Computed values

compound & space group & system & theory & remark & result \\
\hline
Sc10CoRu & P-1, No. 2 & - & DFT (r2SCAN) & - & electron spin polarization in an energy window around EF 10.63 %; largest local magnetic moment (spin contribution) 1.069 Bohr magnetons \\
VPt2Te6 & P-3m1 & - & PBEsol+SOC & - & density of states N(E) averaged over approximately EF ± 0.2 eV 0.529 states/eV per atom; largest local magnetic moment (spin contribution) 1.803 Bohr magnetons; max. abs. orbital moment on a single atom 0.083 Bohr magnetons \\
Sc2Ag2Cu2MgIn & P-4m2, No. 115 & - & DFT (r2SCAN) & - & bulk modulus B0 92 GPa \\
BaIr2BAs & I4mm, No. 107 & sheared by +1.8% between the [110] and [001] axes & hybrid DFT (HSE06) & - & calculated band-gap energy 0.00 eV \\
C6H6N2OTe2 & P21 & - & rVV10 & doubtful & electron effective mass m* 6.26 m0 \\
POF & P21 & +1.2% uniaxial strain along [001] & r²SCAN+D3(BJ) & - & cell volume per atom 15.6 Å³ per atom \\
Hf2TiW3C2 & P3m1, No. 156 & +0.75% biaxial strain parallel to (0001) & PET-OMat-S (machine-learned potential) & - & total energy per atom referenced to zero strain 1.844 meV per atom; average in-plane normal stress (+ tensile, − compressive) 2.599 GPa \\
Ga2Al6N6AsP & Cm, No. 8 & uniaxial strain ε = +3% along [100] & SOGGA & - & cell volume per atom 13.1 Å³ per atom \\
CdBe4S2Se3 & I-4m2, No. 119 & - & DFT-PBEsol & - & elastic stiffness c13 58.39 GPa; elastic stiffness c33 130.3 GPa; elastic stiffness c44 46.02 GPa; νH 0.276; polycrystalline P-wave velocity 5.620 km s⁻¹; polycrystalline transverse sound velocity 3.125 km s⁻¹ \\
Pb3STe2 & Immm, No. 71 & -1.5% biaxial strain parallel to (010) & PET-OMat-S (machine-learned potential) & - & cell volume per atom 31.8 Å³ per atom \\
LiSr2CuO4 & P4/mmm, No. 123 & - & vdW-DF2 & - & E_form -2.33 eV per atom \\
C4H9N5 & C2/c, No. 15 & -0.5% biaxial strain parallel to (001) & optB88-vdW & - & total energy per atom referenced to zero strain 0.061 meV per atom; average in-plane normal stress (+ tensile, − compressive) -0.266 GPa \\
Au5Ag4Sb & P3m1 & at 16 GPa & DFT-PBEsol & - & cell volume per atom 17.8 Å³ per atom \\
cubic SnTiO3 & - & relaxed from Pmmm & DFT-PBEsol & - & density ρ 5.998 g/cc; average nearest-neighbor distance 2.113 Å; unit-cell edge length a 3.902 Å; closest interatomic contact involving tin 2.759 Å \\
WSe3 (tungsten triselenide) & P4/mbm, No. 127 & - & GFN1-xTB (tight binding) & doubtful: it relaxed to a cell whose proportions differ from the given one's by over 8% & cell volume per atom 33.0 Å³ per atom \\
Si7C & Pmm2, No. 25 & - & DFT (r2SCAN) & - & density ρ 2.508 g/cc; average nearest-neighbor distance 2.137 Å; unit-cell edge length a 3.633 Å; cell parameter along the b axis 7.352 Å; cell parameter along the c axis 5.171 Å; mean first-shell distance at the Si site 2.265 Å \\